Calculated properties

formula & symmetry & method & volume [Å³ per atom] \\
\hline
cubic MnRhCoZn & F-43m, #216 & PET-OMat-S (machine-learned potential) & 12.6 \\